According to PBEsol+D3(BJ), orthorhombic ordered Al0.5Ga0.5Sb0.5As0.5 (space group Pmm2) has a highest zone-centre vibration of the computed cell of 354.8 cm⁻¹. According to PBE+D3(BJ), a neutral tellurium vacancy defect (Vac(Te)) (site 2 of 3) in triclinic ordered Sb2Se0.5Te2.5 (space group P-1) (30 atoms/cell) has a calculated gap between filled and empty levels of 0.166 eV. At the GGA-PBE level, the (110) surface plane of roquesite (copper indium sulfide) (slab thickness = 3.9 Å) shows an ionization energy of 5.43 eV. In the lab, CuInS2 (I-42d) shows an ionisation energy of 5.05 eV. At the PBE+D3(BJ) level, rhombohedral ordered In0.5Ga0.5Se0.5Te0.5 (space group R3m) shows a mean electron mass of 0.07 m_e. At the GGA-PBEsol level, ScInN2 (space group R-3m) shows a calculated smallest direct gap of 2.593 eV. At the r2SCAN meta-GGA level, the (10-10) wurtzite magnesium telluride surface (space group P63mc) (slab thickness = 4.0 Å) shows a surface energy of 0.30 J/m2. According to PBE0@PBE, a neutral tellurium vacancy defect (Vac(Te)) (site 1 of 7) in trigonal GeBiSb3Te7 (space group P3m1) (36 atoms/cell) has a calculated widest gap near the Fermi level of 0.803 eV and a calculated gap between filled and empty levels of 0.803 eV. According to Stillinger-Weber (force field), the (110) surface of zinc-blende CdTe (space group F-43m) (11.5 Å film) (remark: doubtful: this method may have relaxed the cell to another structure than the given one) has a surface energy of 0.59 J/m2.